{"formula": "gas-phase reaction MoCl5 + Si(CH3)(OSiH3)3 → Mo(CH3)Cl4 + SiCl(OSiH3)3", "case": "second reactant: a molecular model of a methyl; surface modeled: a low-k organosilicate", "xc": "ωB97X-D3(BJ)", "reacting Mo-Cl bond length in reactant 1 [Å]": 2.28, "first-reactant Mayer bond order for the Mo–Cl bond that undergoes reaction": 1.13, "Mo Hirshfeld charge (first reactant) [e]": 0.65, "internuclear distance of the reacting Si–C bond in the second reactant [Å]": 1.84, "Mayer bond order in reactant 2 of the Si–C bond involved in the reaction": 1.22, "Si Hirshfeld charge (reaction site, second reactant) [e]": 0.57}
{"formula": "gas-phase reaction MoCl5 + SiH3NHSiH3 → Mo(N(SiH3)2)Cl4 + HCl", "case": "second reactant: a molecular model of an imide bridge; surface modeled: silicon nitride", "xc": "ωB97X-D3(BJ)", "reacting Mo-Cl bond length in reactant 1 [Å]": 2.28, "first-reactant Mayer bond order for the Mo–Cl bond that undergoes reaction": 1.13, "Mo Hirshfeld charge (first reactant) [e]": 0.65, "internuclear distance of the reacting H–N bond in the second reactant [Å]": 1.01, "Mayer bond order in reactant 2 of the H–N bond involved in the reaction": 0.91}
{"formula": "gaseous MoCl2(NCMe)2", "case": "name: bis(acetonitrile)dichloromolybdenum", "xc": "ωB97X-D3(BJ)", "center-to-ligand Mo-Cl separation [Å]": 2.391, "center-to-ligand Mo-N separation [Å]": 2.144, "∠Cl–Mo–Cl [deg]": 180, "Cl–Mo–N angle [deg]": 90, "∠N–Mo–N [deg]": 180}
{"formula": "gas-phase protolysis MoOCl4 + HN(CH3)2 → MoO(N(CH3)2)Cl3 + HCl", "xc": "ωB97X-D3(BJ)", "reacting Mo-Cl bond length in reactant 1 [Å]": 2.27, "first-reactant Mayer bond order for the Mo–Cl bond that undergoes reaction": 1.09, "Mo Hirshfeld charge (first reactant) [e]": 0.82, "internuclear distance of the reacting H–N bond in the second reactant [Å]": 1.01, "Mayer bond order in reactant 2 of the H–N bond involved in the reaction": 0.98}
{"formula": "the gas-phase ligand exchange MoCl4 + SiH3N(CH3)2 → Mo(N(CH3)2)Cl3 + SiH3Cl", "xc": "ωB97X-D3(BJ)", "reacting Mo-Cl bond length in reactant 1 [Å]": 2.22, "first-reactant Mayer bond order for the Mo–Cl bond that undergoes reaction": 1.12, "Mo Hirshfeld charge (first reactant) [e]": 0.61, "internuclear distance of the reacting Si–N bond in the second reactant [Å]": 1.72, "Mayer bond order in reactant 2 of the Si–N bond involved in the reaction": 1.11, "charge on the silicon centre in the second reactant by Hirshfeld partitioning [e]": 0.34}
{"formula": "the reactant complex of the gas-phase ligand exchange MoCl5 + Al(CH3)3 → Mo(CH3)Cl4 + Al(CH3)2Cl", "case": "doublet", "xc": "ωB97X-D3(BJ)", "r(Mo–Cl) of the scissile bond [Å]": 2.35, "Mayer bond order for the molybdenum–chlorine bond that undergoes cleavage in the reaction": 0.90, "r(Al–C) of the scissile bond [Å]": 1.97, "Mayer bond order for the aluminum–carbon bond that undergoes cleavage in the reaction": 1.03, "r(Mo–C) for the bond made in the reaction [Å]": 3.84, "Mayer bond order of the Mo–C bond formed in the reaction": 0.00}
{"formula": "gaseous MoCl(NCMe)2", "case": "name: bis(acetonitrile)chloromolybdenum", "xc": "ωB97X-D3(BJ)", "molybdenum–chlorine distance [Å]": 2.386, "shortest center-to-ligand Mo-N distance [Å]": 2.135, "maximum centre-to-ligand Mo–N distance [Å]": 2.741, "smallest chlorine–molybdenum–nitrogen angle [deg]": 94, "widest Cl–Mo–N angle [deg]": 180, "∠N–Mo–N [deg]": 86}
{"formula": "pre-reactive complex for the protonolysis reaction MoO2Cl2 + CH3OH → MoO2(CH3O)Cl + HCl in the gas phase", "case": "multiplicity = 1", "xc": "ωB97X-D3(BJ)", "r(Mo–Cl) of the scissile bond [Å]": 2.30, "Mayer bond order for the molybdenum–chlorine bond that undergoes cleavage in the reaction": 0.91, "r(H–O) of the scissile bond [Å]": 0.97, "Mayer bond order for the hydrogen–oxygen bond that undergoes cleavage in the reaction": 0.94, "r(Mo–O) for the bond made in the reaction [Å]": 2.41, "Mayer bond order of the Mo–O bond formed in the reaction": 0.24}
{"formula": "gas-phase reaction MoOCl4 + Si(OH)(OSiH3)3 → MoO(OH)Cl3 + SiCl(OSiH3)3", "case": "second reactant: a molecular model of a lone silanol; surface modeled: silica", "xc": "ωB97X-D3(BJ)", "reacting Mo-Cl bond length in reactant 1 [Å]": 2.27, "first-reactant Mayer bond order for the Mo–Cl bond that undergoes reaction": 1.09, "Mo Hirshfeld charge (first reactant) [e]": 0.82, "internuclear distance of the reacting Si–O bond in the second reactant [Å]": 1.63, "Mayer bond order in reactant 2 of the Si–O bond involved in the reaction": 1.34, "Si Hirshfeld charge (reaction site, second reactant) [e]": 0.61}
{"formula": "homogeneous gas-phase silylation step MoOCl3 + SiHCl3 → MoO(SiCl3)Cl2 + HCl", "xc": "ωB97X-D3(BJ)", "reacting Mo-Cl bond length in reactant 1 [Å]": 2.24, "first-reactant Mayer bond order for the Mo–Cl bond that undergoes reaction": 1.09, "Mo Hirshfeld charge (first reactant) [e]": 0.76, "internuclear distance of the reacting H–Si bond in the second reactant [Å]": 1.47, "Mayer bond order in reactant 2 of the H–Si bond involved in the reaction": 0.94}
{"formula": "transition structure for gas-phase silyl-group transfer between MoO2Cl2 and Si2Cl6 to form MoO2(SiCl3)Cl and SiCl4", "case": "on the S = 0 spin surface", "xc": "ωB97X-D3(BJ)", "interatomic distance R(Mo-Cl) of the cleaving bond [Å]": 2.52, "MBO of the breaking Mo–Cl bond": 0.57, "breaking Si-Si bond distance [Å]": 2.62, "MBO of the breaking Si–Si bond": 0.55, "incipient Mo–Si bond distance [Å]": 2.85, "Mayer bond order of the forming Mo-Si bond": 0.34}
{"formula": "the gas-phase reaction MoOCl4 + Si(NH2)(OSiH3)3 → MoO(NH2)Cl3 + SiCl(OSiH3)3", "case": "second reactant: a molecular model of an amino group on oxide; surface modeled: silicon oxynitride", "xc": "ωB97X-D3(BJ)", "reacting Mo-Cl bond length in reactant 1 [Å]": 2.27, "first-reactant Mayer bond order for the Mo–Cl bond that undergoes reaction": 1.09, "Mo Hirshfeld charge (first reactant) [e]": 0.82, "internuclear distance of the reacting Si–N bond in the second reactant [Å]": 1.70, "Mayer bond order in reactant 2 of the Si–N bond involved in the reaction": 1.31, "Si Hirshfeld charge (reaction site, second reactant) [e]": 0.58}
{"formula": "gas-phase reaction MoOCl4 + cyclo[OSiH2OSiH2OSiH2OSiH2] → MoO(OSiH2OSiH2OSiH2OSiH2Cl)Cl3", "case": "second reactant: a molecular model of a siloxane ring of four Si; surface modeled: silica", "xc": "ωB97X-D3(BJ)", "remark": "the new group bends back onto the metal, which a surface may not allow", "molybdenum–chlorine distance across the broken bond in the product [Å]": 4.57, "Mo–Cl Mayer bond order in the product (broken bond)": 0.00, "length of the newly formed Mo–O bond in the product [Å]": 1.83, "Mayer's bond order for the new molybdenum-oxygen bond in the reaction product": 1.03, "length of the newly formed Si–Cl bond in the product [Å]": 2.05, "Mayer's bond order for the new silicon-chlorine bond in the reaction product": 1.11}